Calculated properties

According to HSE06+D3, trigonal Bi₂STeCl₂ (P3m1) (uniaxial [0001] strain of +2%) has a lattice constant a of 4.128 Å, a lattice constant c of 12.89 Å, a density of 5.660 g/cm³, a mean distance to the nearest neighbour of 2.872 Å, a shortest distance from S to its first shell of neighbours of 2.728 Å and a longest distance from S to its first shell of neighbours of 2.728 Å.
At the r2SCAN+D3(BJ) level, Sr2IrNi (R3m) shows a lattice constant a of 4.158 Å, a lattice constant c of 23.91 Å, a density of 5.929 g/cm³ and a mean distance to the nearest neighbour of 2.756 Å.